Computed values

HSE run on Sr2CuSiI (P63/mmc) finished: computed band gap = 0.24 eV
HSE run on K4Zn2OS3 (Cm) finished: formation energy = -1.20 eV per atom
r²SCAN run on Be3B2N4 (P63mc) finished: magnetic moment = 0.00 μB per atom
r²SCAN run on (120)-oriented PbB2O4 surface (Ama2) finished: surface energy = 0.54 J/m²
r²SCAN run on Pt5Ge2 (C2/c), H at an interstitial site (H_i) finished: change of the cell's net moment with one H atom added = 0.00 μB
r²SCAN run on (111)-oriented NdB3C3 surface (Pm-3n) (remark: 4f levels left out) finished: ionization energy = 3.24 eV
r²SCAN run on ordered In0.5Al1.5Te3 (P31) finished: shear modulus = 16 GPa, Young's modulus = 40 GPa
r2SCAN+rVV10 run on ordered Nd2Te0.5Se2.5 (P21/m) finished: bulk modulus = 69 GPa